MnGa₁₂ (Im3̄, #204) | DFT-PBEsol | formation energy per atom -0.04 eV atom⁻¹
Mg₂Cd₄Se₂S₃Te (Cm, #8) | DFT-r2SCAN | formation energy per atom -0.96 eV atom⁻¹
Sr2FeO3 (Immm) | r²SCAN+rVV10 | formation energy per atom -2.53 eV atom⁻¹
TaMo₅W₃ (Imm2, #44) | DFT-PBEsol | formation energy per atom -0.06 eV atom⁻¹
ZrTi₂GeO₈ (Cmm2, #35) | DFT-PBEsol | formation energy per atom -2.81 eV atom⁻¹
Au₃Cu₂ (C2/m, #12) | vdW-DF-cx (remark: doubtful: it includes the strain energy of another functional's geometry) | formation energy per atom -0.03 eV atom⁻¹
Tl₃CdSb (P2₁/m, #11) | DFT-HSE06 | formation energy per atom 0.06 eV atom⁻¹
Y₂NiN₂ (I4/mmm, #139) | DFT-HSE06 (remark: doubtful: it includes the strain energy of another functional's geometry) | formation energy per atom -1.43 eV atom⁻¹
Pt₅Ag (Cmmm, #65) | PET-OMAD-S (machine-learned potential) | formation energy per atom 0.02 eV atom⁻¹
Zr₃Ti₃CoSe₂ (P6̄2m, #189) | r²SCAN+rVV10 | formation energy per atom -0.83 eV atom⁻¹
MgCd₂Se₃ (Cc, #9) | DFT-HSE06 | formation energy per atom -0.97 eV atom⁻¹
Sc2Pd5PtSi (Cm) | DFT-PBEsol | formation energy per atom -0.85 eV atom⁻¹